Calculated properties

* Fe2Co3Pt3 (Pmmm): r2SCAN meta-GGA site moments (Fe) 3.28 μB
* K2Mn2Si3O9 (Pc): r²SCAN+U electrons per atom (filled shells, O 2p) 5.2, band centre from the valence band top (filled shells, O 2p) -4.04 eV